First-principles data

Compound	Symmetry	System	Theory	Remark	Result
sinoite (disilicon dinitride oxide)	-	(Al_{Si}–Al_{Si}) defect complex, ground-state configuration in each charge state	DD-r²SCAN	not checked against measurements	Ω_rel at q = 0 12.8 Å3
bcc niobium	-	Ir_{Nb}	DFT-r2SCAN	the same calculation in PBEsol missed its lab check	trace of the relaxation volume tensor -5.8 Å3; slope of the defect formation energy versus biaxial strain in the (110) plane (tensile positive) 29 meV/%; strain coefficient of the formation energy for uniaxial stress along [100], tension positive 19 meV/%
wurtzite AlN	P63mc	Hf on Al's site next to Li on Al's site, in its lowest form at each charge	DFT-r2SCAN	not checked against measurements	relaxation volume at charge +1, Fermi level at the top of the valence band 10.8 Å3; relaxation volume ΔV_rel of the +1 charge state, Fermi energy at the conduction band edge 17.6 Å3; rate of change of the formation energy with equibiaxial tensile strain in (001), charge +1, Fermi level at the top of the valence band -213 meV/%; minimum ∂E_form/∂ε over orientations, uniaxial tension along [100] with lateral relaxation, charge state +1, Fermi level at E_v -78 meV/%; maximum strain derivative of the defect formation energy over orientations, uniaxial tension along [100], charge state +1, Fermi level at the VBM -71 meV/%
Co	P63/mmc	C migration by the interstitial mechanism, ferromagnetic, at the highest saddle for diffusion within the (001) plane, C next to 6 Co	RPBE	rough, from a coarse k-mesh	trace of the relaxation volume tensor 8.2 Å3